First-principles data

1. reactant complex of the gas-phase protolysis SiH(N(CH3)2)3 + HCl → SiHCl(N(CH3)2)2 + HN(CH3)2, spin multiplicity 1: ωB97M-V//ωB97X-D3(BJ) (remark: not checked against measurements) enthalpy at 298 K relative to the separated reactants -38.0 kJ/mol
2. product complex in the Rh(SiCl₃)Cl₂ + SiCl₄ silylation channel of the gas-phase RhCl₃ + Si₂Cl₆ reaction, spin multiplicity 1: PBE0-D3(BJ)//ωB97X-D3(BJ) (remark: not checked against measurements; a ground state's spin is unsure) enthalpy at 298 K relative to the separated reactants -245.5 kJ/mol